Simulation summary

* hydroxyl-covered monoclinic ZrO₂(1̄11) with a bridging OH density of 4.5 × 10¹⁴ cm⁻², surface Zr atom (bonded to 6 O, and to N of the adsorbate; 1.6 Å below the adsorbate-free surface's top heavy atom) beside intact adsorbed NF3, 0.75 nm⁻² coverage: PBEsol ΔSCF on r2SCAN+rVV10 geometries (remark: its lab check passed, but had no case like this; its calibration, in a metal, may not carry over; at best metastable, as a reacted form is lower; less sure for a transition metal in a compound) EB(Zr 3d5/2) (adsorbate-free surface E_vac = 0, calibrated to one experimental line) 185.57 eV